{"formula": "alpha-Al2O3", "sg": "R-3c", "case": "N on O's site next to interstitial H, charge +1, spin 1/2, about C1 symmetry", "xc": "r2SCAN on HSE06 geometries", "combined contribution of all aluminum atoms to the net spin magnetisation [electrons]": 0.02, "combined contribution of all hydrogen atoms to the net spin magnetisation [electrons]": 0.03, "combined contribution of all nitrogen atoms to the net spin magnetisation [electrons]": 0.61, "combined contribution of all oxygen atoms to the net spin magnetisation [electrons]": 0.34}